Q: What does r2SCAN+rVV10 give for C2/m CuAl(001) on P4/mmm TiAlN2(001) [rock salt (100)]?
A: The ideal work of separation (W_sep) is 2.94 J/m², the shortest interfacial contact distance is 2.01 Å and the Φ(CuAl) − Φ(TiAlN₂) is 2.82 eV.

Task: estimate the r2SCAN+rVV10 result for hexagonal Mg(10-10) covered by TiAl3-type NbGa₃(112), lattice match 4.
Answer: ideal work of separation (W_sep) 2.05 J/m², shortest interfacial contact distance 2.69 Å and Φ(NbGa₃) − Φ(Mg) 0.796 eV